| Compound | Space group | Functional | Result |
|---|---|---|---|
| Y5Br8 | C2/m, no. 12 | r²SCAN+rVV10 | unscreened free-carrier plasma energy ħω_p 1.29 eV; minimum unscreened ħω_p over polarizations 0.30 eV; first (lowest) plasmon energy 0.78 eV; transparency bandwidth above the plasmon resonance 0.34 eV; percentage of solar radiation absorbed by an opaque slab 77 %; T_vis of a 10 nm film 64 % |
| SnAg2BaF8 | P2/m, no. 10 | r²SCAN | Sn-site V_zz 8.48 ×10²¹ V/m²; electric field gradient asymmetry η at the tin nucleus 0.22 |
| AlSr2Ge3 | Pnma, no. 62 | r²SCAN | electronic DOS at the Fermi energy 0.21 per eV per atom |
| C36H42O2 | P-1, no. 2 | HSE06 | computed band gap E_g 2.62 eV |
| SnTlPS4 | Pna21, no. 33 | r²SCAN+rVV10 | bulk/shear modulus ratio 1.97; compressional wave velocity 2.94 km/s; speed of sound (transverse waves) 1.62 km/s; mean sound velocity v_m 1.80 km/s; Θ_D 184 K; minimal lattice thermal conductivity (k_min) 0.41 W/m·K |
| AgAsTeO6 | P-31c, no. 163 | r²SCAN | number of electrons in occupied 5s states per Te atom 0.8; occupied Te 5s band centre relative to the VBM -11.35 eV; number of electrons in occupied 5p states per Te atom 1.3; occupied Te 5p band centre relative to the VBM -6.92 eV; number of electrons in occupied 2p states per O atom 4.9; occupied O 2p band centre relative to the VBM -4.15 eV |
| Hg2C2S3I4 | P21/c, no. 14 | HSE06 | computed band gap E_g 2.54 eV |
| DySb | Pm-3m | r²SCAN+rVV10 | average Bader charge of Dy 1.50 e; average Bader charge of Sb -1.50 e |
| TiSiTe3 | R-3, no. 148 | HSE06 | computed smallest valence-to-conduction band separation at the same k-point 1.41 eV; computed band gap with SOC 1.10 eV |
| U2Rb2S5 | Cmce, no. 64 | HSE06 | computed band gap E_g 2.02 eV |
| Ga2Sr4Si5 | P2/m, no. 10 | r²SCAN | ρλ product along the least favorable axis 34.2 ×10⁻¹⁶ Ω m² |
| AgGd2KSe4 | Cmcm, no. 63 | r²SCAN+rVV10 | closest Ag–Se contact distance 2.59 Å; closest Gd–Se contact distance 2.89 Å; closest K–Se contact distance 3.17 Å |
| CdCuTl2F6 | I4/mmm, no. 139 | r²SCAN | formation enthalpy -2.08 eV per atom |
| BaCaMg | P4/nmm | r²SCAN | magnetic moment per atom 0.21 μ_B/atom |
| ordered Cd0.5Zn0.5SnAs2 | I-4, no. 82 | r²SCAN+rVV10 | As-site V_zz -15.5 ×10²¹ V/m²; electric field gradient asymmetry η at the arsenic nucleus 0.68; magnitude of the As quadrupole coupling constant 117 MHz; highest As NQR frequency 62.7 MHz |
| CrVO4-type indium phosphate | - | r²SCAN | electron effective mass 0.39 mₑ |
| glaserite-type K1.5Na0.5SeO4 | P-3m1, no. 164 | r²SCAN shifted to the HSE06 gap | direct absorption onset at α = 1 μm⁻¹ 6.76 eV; computed offset of the absorption onset above the band gap 0.80 eV; direct absorption onset at α = 10 μm⁻¹ 7.12 eV; absorption coefficient at 589 nm from direct transitions 0.00 per μm; ideal PCE at 0.5 μm absorber thickness (direct transitions only) 0.0 % |
| ZnSrSi2 | Cmcm, no. 63 | r²SCAN | ρλ product along the least favorable axis 64.7 ×10⁻¹⁶ Ω m² |
| Mo2CuSbO8 | C2/c, no. 15 | r²SCAN | energy separation between the two highest valence bands 0.00 eV |
| CsFePO4·6H2O | Imm2, no. 44 | r²SCAN+U | μ_0M 0.18 T |
| PbNa4 | I4/m, no. 87 | r²SCAN | Fermi-level density of states g(E_F) in the presence of SOC 0.25 per eV per atom |
| Ag3AuZn3 | Cmmm | r²SCAN | unscreened free-carrier plasma energy ħω_p 6.42 eV; minimum unscreened ħω_p over polarizations 5.73 eV; first (lowest) plasmon energy 8.02 eV; negative of the ratio of the real to the imaginary part of the permittivity at 633 nm 1.7; percentage of solar radiation absorbed by an opaque slab 17 %; T_vis of a 10 nm film 26 % |
| AlMnHf2 | P4/mmm, no. 123 | r²SCAN | volume-normalised absorption cross-section of a small spherical particle in water over 400–700 nm 7.1 μm²/μm³; volume-normalised absorption cross-section of a small spherical particle in water over 700–1350 nm 2.7 μm²/μm³ |
| PuLi2RbCl6 | R-3, no. 148 | r²SCAN+U | occupied Cl 3p band centre relative to the VBM -2.80 eV |